amorphous ternary oxide containing indium and gallium in a mole ratio of 3 to 1, O atom (bonded to 3 In and 1 Ga at 2.09 to 2.13 Å), sample 1, generated by quenching, no defect introduced by HSE06 on r2SCAN geometries (remark: such values missed their lab check; a learned potential made the glass) -> quadrupole coupling C_Q of ¹⁷O 1.83 MHz